DFT results

r2SCAN+rVV10 run on Ba2N (R-3m) finished: ρ_calc = 4.61 g/cm^3, energy above the convex hull of competing phases = -22 meV/atom, E_coh per atom = 3.72 eV/atom, DOS at the Fermi level = 0.62 per eV per atom
r2SCAN run on Sc2Mn2C3 (No. 12) finished: maximum on-site magnetic moment = 1.72 Bohr magnetons, magnetic polarization J = 0.00 T, magnitude of the spin polarisation P at the Fermi energy = 0.00 %, energy of the lowest non-ferromagnetic order relative to the ferromagnetic state = -103 meV per magnetic atom
r2SCAN+U run on ScCr8Ti7F48 (No. 2) finished: atomic volume = 12.7 Å^3/atom
r2SCAN run on Y2GaAs (No. 63) finished: atomic volume = 24.5 Å^3/atom
r2SCAN run on orthorhombic BiVO4(010) surface finished: E_vac − E_VBM = 7.70 eV
r2SCAN run on CaLu2O4 (No. 62) finished: particle elongation (Gibbs–Wulff construction) = 1.165, ECS flatness = 1.11, dominant facet family's share of the equilibrium crystal shape (ECS) area = 28 %, mean surface energy of the equilibrium morphology = 1.31 J m-2, formation energy ΔEf for a 5 nm crystallite = -3.506 eV/atom, equilibrium crystal shape (ECS) sphericity Ψ = 0.93
HSE06 run on Ga2SiTe (No. 122) finished: theoretical band-gap energy = 1.43 eV
r2SCAN run on FeCoB(110) surface (No. 69) finished: surface energy γ = 2.64 J m-2